Q: What does RPBE on rescaled r2SCAN geometries give for a free-standing [100] nanowire (d = 0.58 nm) of RuAl (Pm-3m, no. 221) (6-atom Al3Ru3 repeat unit) (remark: this method missed its lab check on elements' work functions)?
A: The work function is 4.03 eV.

Q: What does PBEsol on rescaled r2SCAN geometries give for a free-standing 0.47 nm thick (111) film of Ag (Fm-3m) (2 atomic layers) (remark: this method missed its lab check on elements' work functions)?
A: The work function is 4.72 eV.

Q: What does r2SCAN+rVV10 give for Mo grown pseudomorphically on Ta(100) (3-monolayer film)?
A: The work function is 3.82 eV, the shortest distance from the first layer to substrate Ta is 2.78 Å, the Bader charge per atom of the first layer is -0.25 e, the magnitude of the top layer's Hirshfeld spin moment per atom is 1.07 μB and the top layer's d-band centre relative to the Fermi level is -0.01 eV.

Q: What does PBEsol on rescaled r2SCAN geometries give for a free-standing 1.06 nm thick (110) film of IrAl (Pm-3m) (5 atomic layers, with 7.9 O atoms/nm² adsorbed in an ordered layer on the top face) (remark: this method missed its lab check on elements' work functions)?
A: The work function (mean of the top and bottom faces) is 5.48 eV.

Q: What does rev-vdW-DF2//r2SCAN+rVV10 give for the Cu(111) surface carrying 9.1 adsorbed sulfur atoms per nm², with no termination before adsorption (0.66 nm^2 surface supercell) (remark: a rebuilt layer, which a real surface needn't reach; r2SCAN+rVV10 missed its lab check on level shifts)?
A: The work function is 5.56 eV and the change in work function from the unmodified surface is 0.50 eV.

Task: estimate the rev-vdW-DF2 result for SiF adlayer on Si-terminated Mo5Si3(110) (cell cross-section 1.01 nm^2).
Answer: work function (9.9 per nm²) 6.26 eV, mean Bader charge per adsorbate (9.9 per nm²) -0.01 e, work function (11.9 per nm²) 6.58 eV and mean Bader charge per adsorbate (11.9 per nm²) 0.00 e

Task: estimate the r2SCAN+rVV10 result for Cu grown pseudomorphically on Ni(110) (2-monolayer film).
Answer: work function 4.44 eV, shortest distance from the first layer to substrate Ni 2.50 Å, Bader charge per atom of the first layer -0.01 e, magnitude of the top layer's Hirshfeld spin moment per atom 0.02 μB and top layer's d-band centre relative to the Fermi level -2.43 eV

Task: estimate the PBEsol on rescaled r2SCAN geometries result for an unsupported (100) film with a thickness of 1.26 nm, made of NiSi2 (Fm-3m, no. 225) (9-layer slab, Si-terminated on both sides) (remark: this method missed its lab check on elements' work functions).
Answer: work function 4.76 eV

Task: estimate the RPBE on rescaled r2SCAN geometries result for an unsupported (0001) film with a thickness of 0.8 nm, made of MoP (P-6m2, no. 187) (thickness 5 atomic layers, two Mo-terminated surfaces, plus an ordered top-side N adlayer, areal density 5.5 at./nm²) (remark: this method missed its lab check on elements' work functions).
Answer: work function (mean of the top and bottom faces) 4.26 eV

Task: estimate the r2SCAN+rVV10 result for Mg grown pseudomorphically on V(100) (2-monolayer film) (remark: the slab's magnetism may be an artefact).
Answer: work function 3.67 eV, shortest distance from the first layer to substrate V 2.92 Å and magnitude of the top layer's Hirshfeld spin moment per atom 0.00 μB

Q: What does rev-vdW-DF2 give for an adlayer of SiF on Pt(111) (1.29 nm² cell) (remark: the surface itself rearranges; at best metastable in rev-vdW-DF2; may be far too high, as forms that rebuild the surface were set aside)?
A: The work function (9.3 per nm²) is 6.19 eV, the mean Bader charge per adsorbate (9.3 per nm²) is 1.26 e, the work function (10.1 per nm²) is 5.96 eV and the mean Bader charge per adsorbate (10.1 per nm²) is 1.17 e.

Task: estimate the r2SCAN+rVV10 result for W grown pseudomorphically on Ta(100) (2-monolayer film).
Answer: work function 4.13 eV, shortest distance from the first layer to substrate Ta 2.86 Å, Bader charge per atom of the first layer -0.25 e, magnitude of the top layer's Hirshfeld spin moment per atom 0.49 μB and top layer's d-band centre relative to the Fermi level 0.09 eV

Task: estimate the r2SCAN+rVV10 result for Br/NiAl(110) with 4.3 Br atoms nm⁻² adsorbed on the originally clean surface (0.92 nm^2 surface supercell) (remark: this method missed its lab check on level shifts).
Answer: work function 4.39 eV and change in work function from the unmodified surface -0.49 eV

Q: What does rev-vdW-DF2//r2SCAN+rVV10 give for the Mo(110) surface carrying 21.5 adsorbed hydrogen atoms per nm², with no termination before adsorption (0.84 nm^2 surface supercell) (remark: r2SCAN+rVV10 missed its lab check on level shifts)?
A: The work function is 5.06 eV and the change in work function from the unmodified surface is 0.29 eV.

Task: estimate the PBEsol on rescaled r2SCAN geometries result for an unsupported (101) film with a thickness of 0.44 nm, made of Al3Ti (I4/mmm, no. 139) (D022 structure, 5 atomic layers, both faces Al-terminated and cut 0.87 Å above the next Al layer) (remark: this method missed its lab check on elements' work functions).
Answer: work function 3.98 eV

Task: estimate the PBEsol on rescaled r2SCAN geometries result for an unsupported (110) film with a thickness of 1.3 nm, made of Al3Sc (Pm-3m, no. 221) (9-layer slab, Al-terminated on both sides) (remark: this method missed its lab check on elements' work functions).
Answer: work function 4.14 eV

Task: estimate the r2SCAN+rVV10 result for the Al(111) surface carrying 10.9 adsorbed hydrogen atoms per nm², with no termination before adsorption (0.83 nm^2 surface supercell) (remark: a rebuilt layer, which a real surface needn't reach; this method missed its lab check on level shifts).
Answer: work function 4.23 eV and change in work function from the unmodified surface 0.04 eV

Q: What does r2SCAN+rVV10 give for one molybdenum atom on free-standing graphene with a six-atom hole (one ring) whose 6 rim atoms are replaced by oxygen (adatom at its adsorption site, supercell with 66 sheet atoms)?
A: The work function (on the atom's side) is 3.91 eV.

Task: estimate the RPBE on rescaled PBEsol geometries result for a free-standing [0001] nanowire (d = 0.58 nm) of Co (P6_3/mmc, no. 194) (10 atoms/cell) (remark: this method missed its lab check on elements' work functions).
Answer: work function 4.16 eV

Q: What does rev-vdW-DF2 give for atomic N adlayer on Si-terminated tetragonal WSi2(112) (cell cross-section 1.24 nm^2) (remark: the surface itself rearranges; may be far too high, as forms that rebuild the surface were set aside)?
A: The work function (12.1 per nm²) is 5.11 eV, the mean Bader charge per adsorbate (12.1 per nm²) is -2.08 e, the work function (12.9 per nm²) is 5.08 eV and the mean Bader charge per adsorbate (12.9 per nm²) is -2.05 e.

Task: estimate the r2SCAN+rVV10 result for pseudomorphic Os on Cu(111) (2 monolayers).
Answer: work function 5.22 eV, shortest distance from the first layer to substrate Cu 2.67 Å, Bader charge per atom of the first layer -0.02 e, magnitude of the top layer's Hirshfeld spin moment per atom 0.00 μB and top layer's d-band centre relative to the Fermi level -2.31 eV

Task: estimate the rev-vdW-DF2 result for the C6H6 adlayer on the Si-terminated C54 TiSi2(111) surface (cell cross-section 1.82 nm^2).
Answer: work function (2.2 per nm²) 4.34 eV, mean Bader charge per adsorbate (2.2 per nm²) -0.02 e, work function (3.3 per nm²) 4.25 eV and mean Bader charge per adsorbate (3.3 per nm²) -0.23 e

Q: What does rev-vdW-DF2 give for a layer of adsorbed CH3C(NCH3)2 on the Al/Rh-terminated RhAl(110) slab (1.77 nm² cell, Me-amd: N,N'-dimethylacetamidinate)?
A: The work function (0.6 per nm²) is 4.28 eV, the mean Bader charge per adsorbate (0.6 per nm²) is -0.63 e, the work function (1.1 per nm²) is 3.67 eV, the mean Bader charge per adsorbate (1.1 per nm²) is -0.73 e, the work function (1.7 per nm²) is 3.25 eV and the mean Bader charge per adsorbate (1.7 per nm²) is -0.73 e.

Task: estimate the rev-vdW-DF2 result for an adlayer of atomic Cl on Si-terminated NbSi2(10-12) (1.53 nm² cell) (remark: the surface itself rearranges; at best metastable in rev-vdW-DF2; may be far too high, as forms that rebuild the surface were set aside).
Answer: work function (13.0 per nm²) 5.59 eV and mean Bader charge per adsorbate (13.0 per nm²) -0.65 e

Task: estimate the r2SCAN+rVV10 result for Co grown pseudomorphically on Ag(111) (3-monolayer film).
Answer: work function 4.17 eV, shortest distance from the first layer to substrate Ag 2.72 Å, Bader charge per atom of the first layer 0.11 e, magnitude of the top layer's Hirshfeld spin moment per atom 2.08 μB and top layer's d-band centre relative to the Fermi level -1.84 eV

Task: estimate the r2SCAN+rVV10 result for Ir grown pseudomorphically on W(100) (1 ML thick) (remark: the slab's magnetism may be an artefact).
Answer: work function 5.26 eV, shortest distance from the first layer to substrate W 2.56 Å, Bader charge per atom of the first layer -0.87 e, magnitude of the top layer's Hirshfeld spin moment per atom 0.20 μB and top layer's d-band centre relative to the Fermi level -2.39 eV

Q: What does rev-vdW-DF2 give for an adlayer of atomic H on Al-terminated Al3Ta(110) (1.4 nm² cell)?
A: The work function (0.7 per nm²) is 4.08 eV, the mean Bader charge per adsorbate (0.7 per nm²) is -0.85 e, the work function (6.5 per nm²) is 4.07 eV, the mean Bader charge per adsorbate (6.5 per nm²) is -0.73 e, the work function (8.6 per nm²) is 4.13 eV and the mean Bader charge per adsorbate (8.6 per nm²) is -0.73 e.

Q: What does r2SCAN+rVV10 give for pseudomorphic Zn on Ta(110) (3 monolayers)?
A: The work function is 4.60 eV, the shortest distance from the first layer to substrate Ta is 2.74 Å, the Bader charge per atom of the first layer is -0.22 e and the magnitude of the top layer's Hirshfeld spin moment per atom is 0.00 μB.

Q: What does rev-vdW-DF2 give for an adlayer of EtCp on Ni/Si-terminated NiSi(010) (axes b < a < c) (1.73 nm² cell)?
A: The work function (2.3 per nm²) is 3.62 eV, the mean Bader charge per adsorbate (2.3 per nm²) is -1.33 e, the work function (2.9 per nm²) is 3.73 eV, the mean Bader charge per adsorbate (2.9 per nm²) is -1.32 e, the work function (3.5 per nm²) is 3.65 eV and the mean Bader charge per adsorbate (3.5 per nm²) is -1.35 e.

Task: estimate the DFT (r2SCAN) result for a free-standing 1.83 nm thick (111) film of TiN (Fm-3m) (15 atomic layers, both faces Ti-terminated) (remark: this method missed its lab check on elements' work functions; magnetic here, unlike the bulk, perhaps spuriously).
Answer: work function 4.52 eV

Q: What does r2SCAN+rVV10 give for Ir grown pseudomorphically on Ag(110) (3-monolayer film) (remark: two layers have merged into one denser, buckled layer)?
A: The work function is 5.36 eV, the shortest distance from the first layer to substrate Ag is 2.79 Å, the Bader charge per atom of the first layer is -0.12 e, the magnitude of the top layer's Hirshfeld spin moment per atom is 0.00 μB and the top layer's d-band centre relative to the Fermi level is -2.50 eV.

Q: What does r2SCAN+rVV10 give for Mo grown pseudomorphically on V(110) (3-monolayer film) (remark: the slab's magnetism may be an artefact)?
A: The work function is 5.00 eV, the shortest distance from the first layer to substrate V is 2.65 Å, the Bader charge per atom of the first layer is -0.23 e, the magnitude of the top layer's Hirshfeld spin moment per atom is 0.00 μB and the top layer's d-band centre relative to the Fermi level is -0.25 eV.